Simulation summary

| Compound | Symmetry | System | Theory | Result |
|---|---|---|---|---|
| triclinic AsIn2Sb | P1, no. 1 | selenium atom occupying an antimony lattice site (SeSb) (site 1 of 2), 1 out of 8 | r²SCAN | a-axis length 4.487 Å; unit-cell parameter b 7.726 Å; unit-cell edge length c 7.756 Å; mean distance between the dopant and its 4 nearest neighbours 2.790 Å; per-atom volume change ΔV/V0 -0.211 % |
| Zr3VTe8 | R-3m | - | r²SCAN+D3(BJ) | a-axis length 7.808 Å; unit-cell edge length c 20.85 Å; crystallographic density Dx 6.088 g/cm³; average nearest-neighbor distance ⟨dNN⟩ 2.834 Å; average interlayer spacing 6.951 Å |